{"compound": "Sn_Hf in free-standing monolayer 1T-HfS2", "method": "HSE", "thermodynamically stable charge state with the Fermi level at mid-gap [e]": 0.00, "upper end of the range of stable charges [e]": 0.00, "stable charge state, min. [e]": -1}
{"compound": "substitutional Pt on the Se site in freestanding 2H-WSe2 monolayer", "method": "HSE", "remark": "a charge is only barely stable", "thermodynamically stable charge state with the Fermi level at mid-gap [e]": 0.00, "upper end of the range of stable charges [e]": 0.00, "stable charge state, min. [e]": -1}
{"compound": "Sn on B's site in free-standing monolayer h-BN", "method": "HSE", "thermodynamically stable charge state with the Fermi level at mid-gap [e]": -1, "upper end of the range of stable charges [e]": 0.00, "stable charge state, min. [e]": -1}
{"compound": "F_S in free-standing monolayer 1T-SnS2", "method": "rev-vdW-DF2", "thermodynamically stable charge state with the Fermi level at mid-gap [e]": 1}
{"compound": "substitutional As on the S site in freestanding GaS monolayer", "method": "HSE", "remark": "a charge is only barely stable", "thermodynamically stable charge state with the Fermi level at mid-gap [e]": -1, "upper end of the range of stable charges [e]": 1, "stable charge state, min. [e]": -1}
{"compound": "H interstitial within a freestanding 2H-MoSe2 monolayer", "method": "r2SCAN+rVV10", "thermodynamically stable charge state with the Fermi level at mid-gap [e]": 1}
{"compound": "single S vacancy in suspended monolayer 2H-WS2 subjected to 4% equibiaxial tension", "method": "rev-vdW-DF2", "thermodynamically stable charge state with the Fermi level at mid-gap [e]": 0.00}
{"compound": "Pd adatom on free-standing monolayer 2H-MoS2", "method": "dielectric-dependent range-separated hybrid r2SCAN", "thermodynamically stable charge state with the Fermi level at mid-gap [e]": 0.00, "upper end of the range of stable charges [e]": 1, "stable charge state, min. [e]": 0.00}